Simulation summary

At the DFT (r2SCAN) level, HfVS3Te (No. 156) (remark: doubtful: it includes the strain energy of another functional's geometry) shows a ΔH_f of -1.28 eV/atom.

At the DFT (r2SCAN) level, ZrTi3Pt4In2Sb2 (C2) shows a ΔH_f of -0.94 eV/atom.

According to DFT (LDA), CrOF2 (No. 123) (remark: not the ground state) has a ΔH_f of -2.44 eV/atom.

According to DFT-PBEsol, NpC6 (No. 123) (remark: not the ground state) has a ΔH_f of 2.02 eV/atom.

At the hybrid DFT (HSE06) level, MoCo3Si5 (No. 156) shows a ΔH_f of -0.25 eV/atom.

At the DFT (r2SCAN) level, Na5CuAs2 (R-3m) shows a ΔH_f of -0.49 eV/atom.

According to PET-OMat-S (machine-learned potential), Be4ZnTe5 (No. 166) has a ΔH_f of 0.06 eV/atom.

According to r2SCAN+rVV10, VMo2NbSe8 (No. 10) (remark: doubtful: it includes the strain energy of another functional's geometry) has a ΔH_f of -0.56 eV/atom.